First-principles data

compound & space group & method & shear modulus [GPa] & modulus of elasticity in tension [GPa] \\
\hline
SrCa3Ni13 & R3m & DFT (r2SCAN) & 47 & 124 \\
CdPt2Ru3O12 & Cmmm & DFT (r2SCAN) & 78 & 209 \\
NbSnCrO₆ & P4₂nm, no. 102 & DFT (r2SCAN) & 105 & 273 \\
LiNa₃P₄O₁₂ & C2, no. 5 & DFT (r2SCAN) & 27 & 67 \\
Ti₂HfKN₄ & P2₁/m, no. 11 & DFT (r2SCAN) & 108 & 268 \\
Ga₂TeSe & R3m, no. 160 & DFT (r2SCAN) & 14 & 33 \\
Bi₂OF₄ & C2/c, no. 15 & r2SCAN+rVV10 & 32 & 83 \\
Fe₁₀Mo₂Nd & Immm, no. 71 & DFT (r2SCAN) & 70 & 180 \\